First-principles data

Task: estimate the r2SCAN ΔSCF on r2SCAN+rVV10 geometries result for a C atom (in a molecule with no bond to the surface; bonded to H and 2 C; one of 5 alike) of intact adsorbed benzaldehyde on Si(100)-(2×1) slab with one OH at the same end of every dimer in a row and one H at the opposite end (surface concentration Γ = 0.85 nm⁻²) (remark: its lab check passed, but had no case like this; the surface is metastable, as it has a lower form; at best metastable, as a reacted form is lower; less sure, as electrons probably drifted into a level that the hole pulls down).
Answer: C 1s core-level binding energy (CLBE, from the surface's pre-adsorption vacuum level, aligned to one measured peak) 290.02 eV